trigonal Ge3P4 (P31c) was studied in N12, where its atomic volume equals 21.4 Å3/atom.

Within HSEsol+SOC, Heusler TiRu2Al is found to have an atomic volume of 13.4 Å3/atom.

CaBr4 (P-1) was studied in r²SCAN, where its atomic volume equals 31.9 Å3/atom.

hexagonal Ca3SeC3 (P-6m2) (uniaxial strain ∥ [0001]: -2.25%) was studied in rev-vdW-DF2, where its atomic volume equals 18.6 Å3/atom.